Simulation summary

the gas-phase reaction Sb(OEt)3 + HF → SbF(OEt)2 + EtOH was studied in PBE0-D3(BJ) (remark: not checked against measurements; the reactants first form a complex; the barrier from the reactants' complex may be much higher), where its enthalpy of activation, ΔH‡, at T = 298 K for a single step, with separated reactants as the zero of enthalpy equals -19.6 kJ/mol and its activation entropy ΔS‡ at 298 K and 1 bar, elementary step, referenced to the isolated reactants equals -156 J/(mol K).
Within PBE0-D3(BJ), the gas-phase reaction Si(nPr)(OMe)3 + H2O → Si(nPr)(OH)(OMe)2 + MeOH (remark: not checked against measurements; the barrier from the reactants' complex may be much higher) is found to have an enthalpy of activation, ΔH‡, at T = 298 K for a single step, with separated reactants as the zero of enthalpy of 88.4 kJ/mol and an activation entropy ΔS‡ at 298 K and 1 bar, elementary step, referenced to the isolated reactants of -187 J/(mol K).
the gas-phase reaction Zn(C2H5)Br → ZnHBr + C2H4 was studied in CCSD(T)//PBE0-D3(BJ) (remark: the same calculation in ωB97M-V missed its lab check on main-group barriers), where its ΔH‡(298 K), single step equals 212.1 kJ/mol.
Within r2SCAN-D4//PBE0-D3(BJ), the gas-phase reaction Zr(OMe)4 → ZrH(OMe)3 + HCHO (remark: not checked against measurements; the saddle lies below the separated products) is found to have a one-step activation enthalpy at 298 K of 232.8 kJ/mol.
the protolytic elimination of HI from SiH2I2 + HCOOH to form SiH2IOCHO in the gas phase was studied in PBE0-D3(BJ)//ωB97X-D3(BJ) (remark: the same calculation in ωB97M-V missed its lab check on activation energies), where its enthalpy of activation at 298 K (singlet pathway, from separated reactants) equals 56.1 kJ/mol.
Within ωB97M-V//PBE0-D3(BJ), the gas-phase reaction ZrCp2Me2 + NH3 → ZrCpMe2(NH2) + CpH (remark: not checked against measurements; the barrier from the reactants' complex may be much higher) is found to have an enthalpy of activation, ΔH‡, at T = 298 K for a single step, with separated reactants as the zero of enthalpy of 154.2 kJ/mol, a one-step Gibbs activation energy at 298 K and 1 bar with respect to the free reactants of 196 kJ/mol, a one-step Gibbs activation energy at 500 K and 1 bar with respect to the free reactants of 225 kJ/mol and a one-step Gibbs activation energy at 700 K and 1 bar with respect to the free reactants of 255 kJ/mol.
Within ωB97M(2)//PBE0-D3(BJ), the gas-phase reaction SiHMe3 + HF → SiHMe2F + CH4 (remark: not checked against measurements; the barrier from the reactants' complex may be much higher) is found to have an enthalpy of activation, ΔH‡, at T = 298 K for a single step, with separated reactants as the zero of enthalpy of 152.1 kJ/mol.
Within RPBE//PBE0-D3(BJ), the gas-phase reaction SiH3N(C(CH3)(NCH(CH3)2))(CH(CH3)2) → SiHN(C(CH3)(NCH(CH3)2))(CH(CH3)2) + H2 (remark: the same calculation in ωB97M-V missed its lab check on main-group barriers) is found to have a ΔH‡(298 K), single step of 199.6 kJ/mol.
the gas-phase reaction Ge(OiPr)4 → Ge(OH)(OiPr)3 + propene was studied in PBE0-D3(BJ) (remark: not checked against measurements), where its one-step activation enthalpy at 298 K equals 237.5 kJ/mol and its ΔS‡ (298 K, 1 bar), one step equals 17 J/(mol K).
the gas-phase reaction MoO2(acac)2 → MoO2(CH3C(O)CHC(CH2)O) + Hacac (Hacac: acetylacetone (enol), acac: acetylacetonate) was studied in PBE0-D3(BJ) (remark: the same calculation in ωB97M-V missed its lab check on main-group barriers; the saddle lies below the separated products), where its ΔH‡(298 K), single step equals 160.6 kJ/mol and its entropy of activation at 298 K and 1 bar for a single step equals -32 J/(mol K).
the gas-phase reaction Al(C2H5)2F → AlH(C2H5)F + C2H4 was studied in r2SCAN-D4//PBE0-D3(BJ) (remark: the same calculation in ωB97M-V missed its lab check on main-group barriers; the saddle lies below the separated products), where its ΔH‡(298 K), single step equals 123.3 kJ/mol.
Within ωB97M(2)//PBE0-D3(BJ), the gas-phase reaction Ir(Me-amd)3 + H2O → Ir(OH)(Me-amd)2 + HMe-amd (Me-amd: N,N'-dimethylacetamidinato) (remark: not checked against measurements; the saddle lies below the separated products; the barrier from the reactants' complex may be much higher) is found to have an enthalpy of activation, ΔH‡, at T = 298 K for a single step, with separated reactants as the zero of enthalpy of 57.2 kJ/mol.
the gas-phase reaction Te(tBu)2 + H2O → Te(tBu)(OH) + isobutane was studied in r2SCAN-D4//PBE0-D3(BJ) (remark: not checked against measurements; the barrier from the reactants' complex may be much higher), where its enthalpy of activation, ΔH‡, at T = 298 K for a single step, with separated reactants as the zero of enthalpy equals 205.0 kJ/mol.
Within PW6B95-D3(BJ)//ωB97X-D3(BJ), the gas-phase oxidative addition Mo(CH2CHCH2)Cp(CO) + HCl → MoH(CH2CHCH2)CpCl(CO) (remark: the same calculation in ωB97M-V missed its lab check on activation energies; part of the path wasn't followed, so the barrier may be higher) is found to have an enthalpy of activation at 298 K (singlet pathway, from separated reactants) of -48.5 kJ/mol.
Within ωB97M-V//ωB97X-D3(BJ), gas-phase protolytic ligand exchange between TiI4 and (CH3)2NNH2 forming Ti(CH3N(CH3)NH)I3 and HI (remark: this method missed its lab check on activation energies) is found to have an enthalpy of activation at 298 K (singlet pathway, from separated reactants) of -8.3 kJ/mol.
Within PBE0-D3(BJ), the gas-phase reaction Rh(C5Me5)(CO)2 + H2 → RhH(CO)2 + C5Me5H (remark: not checked against measurements; the saddle lies below the separated products; oxidative addition wasn't searched) is found to have an enthalpy of activation, ΔH‡, at T = 298 K for a single step, with separated reactants as the zero of enthalpy of 146.8 kJ/mol and an activation entropy ΔS‡ at 298 K and 1 bar, elementary step, referenced to the isolated reactants of -111 J/(mol K).